Calculated properties

## Ca$_{2}$Si (P$\bar{6}$2m), (21$\bar{3}$1) facet
r²SCAN results
surface energy per unit area: 0.8 J m⁻²

## MgHfO$_{3}$ (R$\bar{3}$), (0001) facet
r²SCAN results
surface energy per unit area: 1.1 J m⁻²

## CdGa$_{6}$GeAs$_{8}$ (F$\bar{4}$3m), (110) facet
r²SCAN results
surface energy per unit area: 0.6 J m⁻²

## alpha-PbO2-type CaCl$_{2}$, (221) facet
r²SCAN results
surface energy per unit area: 0.3 J m⁻²

## monoclinic Na2OsVO6 (C2/m, #12), (2 0 -1) facet
r²SCAN results
surface energy per unit area: 1.0 J m⁻²

## VSi$_{6}$C$_{6}$HS$_{2}$ (P3m1), (0001) facet
r²SCAN results
surface energy per unit area: 0.1 J m⁻²

## Fe4Co3Ni (Im-3m), (110) surface
r²SCAN results
surface energy per unit area: 2.4 J m⁻²

## CdZn$_{2}$TeSe$_{2}$ (Cc), (22$\bar{1}$) facet
r2SCAN+rVV10 results
surface energy per unit area: 0.6 J m⁻²

## Mg3InN3 (P2/m), (001) surface
r²SCAN results
surface energy per unit area: 0.7 J m⁻²

## Rb3TlAt4 (R-3m), (01-15) surface
r2SCAN+rVV10 results
surface energy per unit area: 0.2 J m⁻²

## LiBa4YIr2O12 (R-3m), (0001) surface
r²SCAN results
remark: may be polar
surface energy per unit area: 0.8 J m⁻²

## Cu$_{3}$In$_{2}$Ga$_{3}$P$_{2}$S$_{6}$ (I$\bar{4}$2m), (100) facet
r2SCAN+rVV10 results
surface energy per unit area: 1.0 J m⁻²